[DFT-r2SCAN] cobalt solute at the Σ9 (114)[11̄0] coincidence-site-lattice symmetric tilt boundary in bcc tungsten, area per solute atom of 0.85 nm² (remark: not checked against measurements): surface segregation energy from a substitutional site in bulk W, solute left at its as-cleaved site (negative if bound) = -1.57 eV